Crystal  Symmetry  Case  Method  Result
Mg₂In₃  R3̄m  -  PBEsol  formation energy -0.08 eV per atom
Zn2Si2PSb2As  C2  +1.5% biaxial strain in the (001) plane  HSE06  computed band gap 0.99 eV
PbZrO3  Amm2  -1.5% uniaxial strain along [001]  HSE06  longest distance from Zr to its first shell of neighbours 2.194 Å; mean transverse strain 0.366 %
K₂ScRuO₆  Fm3̄m  -  PBEsol  lattice constant a 7.921 Å; density 4.279 g/cm³; mean distance to the nearest neighbour 2.083 Å